First-principles data

InGa2BPN3 (Cm); DFT-PBEsol; enthalpy of formation: -0.18 eV/atom
Ag₂CaSe₂ (I4/mmm), fixed SrAg₂Se₂ cell; MS0; median photon energy of the optical transitions: 3.667 eV